compound & space group & experiment & method & E$_{f}$ [eV per atom] \\
\hline
antifluorite magnesium germanide & - & formation enthalpy = -0.398 eV/atom (cubic, 298 K) & rVV10 & -0.25 \\
cubic Bi$_{4}$Pd$_{3}$Ce$_{3}$ & I$\bar{4}$3d & - & revPBE+D3 & -0.76 \\